Calculated properties

crystal, space group, method, result
RuPS, "P2_1, monoclinic", HSE06, calculated direct gap Eg^dir 2.17 eV; calculated band gap in the presence of spin-orbit coupling 1.78 eV
Fr2LiF3, "C2/m, monoclinic", HSE06, calculated direct gap Eg^dir 7.13 eV; calculated band gap in the presence of spin-orbit coupling 6.80 eV; calculated direct band gap with SOC 6.84 eV